1. α-cristobalite SiO2(101) with 4.9 single silanols per nm², surface O atom (bonded to Si, and to Si of the adsorbate; 0.1 Å above the adsorbate-free surface's top heavy atom) beside the adsorbed product of the step O-SiH2(NEt2)* + H → O-SiH(NEt2)* + H2 (earlier: SiH2(NEt2)2 binds at O-H and loses NEt2 as HNEt2), coverage 0.61 per nm²: r²SCAN+rVV10 (remark: the product may have lower forms) O-Si bond distance 1.62 Å, d(O–Si_ads) 1.64 Å